Within HSE06 on r²SCAN+rVV10 geometries, CaTiO₃ (perovskite, 8 f.u. cell, 6 Y in place of Ca, 6 Al in place of Ti) (disorder modeled by one quasirandom supercell at zero stress) (remark: not checked against measurements; the perovskite cell's tilts and polarity may come from its cation order) is found to have an energy relative to 0.25 perovskite CaTiO3 + 0.75 perovskite YAlO3 of 60.2 meV per formula unit.